First-principles data

Task: estimate the Meep, on r2SCAN result for Li6ZnGe2 (P3m1).
Answer: wire-grid extinction ratio at 248 nm 23.0 dB and wire-grid transmittance at 248 nm 52 %

Task: estimate the Meep, on r2SCAN+D4 result for rhombohedral GeSe (R3m) (gap: own, wavelength: 248, period: 100, width: 30, height: 150).
Answer: wire-grid extinction ratio at 248 nm 25.4 dB and wire-grid transmittance at 248 nm 51 %